Within DFT (PBEsol), Pb<sub>5</sub>Sn<sub>5</sub>S<sub>6</sub>Te<sub>4</sub> (Cm) (-1.2% biaxial strain in the (100) plane) is found to have an E<sub>strained</sub> − E<sub>unstrained</sub> of 3.009 meV atom⁻¹ and a mean biaxial stress (tension positive) of -1.431 GPa.
MgH2MoO5 (P-1) (+2% uniaxial strain along [001], other dimensions held) was studied in DFT (PBE), where its E<sub>strained</sub> − E<sub>unstrained</sub> equals 1.102 meV atom⁻¹ and its tension-positive uniaxial stress equals 1.825 GPa.
Ti<sub>5</sub>C<sub>2</sub>N<sub>3</sub> (R-3m) (on the lattice of Hf5C2N3) was studied in DFT (PBEsol), where its density of states within about 0.2 eV of the Fermi energy equals 0.426 states/eV per atom.
Within PET-OMat-S (machine-learned potential), PtRh<sub>4</sub>Al<sub>5</sub> (P4/m) is found to have a bulk modulus K of 187 GPa.
Within DFT (PBE), Zn<sub>7</sub>Se<sub>2</sub>Te<sub>5</sub> (R3m) is found to have a theoretical E<sub>g</sub> (direct) of 0.529 eV.
Within SevenNet-0 (machine-learned potential), Sr<sub>2</sub>NbRuO<sub>6</sub> (I4/m) is found to have a volume per atom of 13.0 A^3/atom.
Within PET-OMAD-S (machine-learned potential), Ge8S3Se5 (P2/m) is found to have a lowest zone-center optical phonon frequency (negative if imaginary) of -107.0 cm-1.
NiCu<sub>2</sub> (Fm-3m) was studied in DFT (PBEsol), where its lowest zone-center optical phonon frequency (negative if imaginary) equals 205.6 cm-1.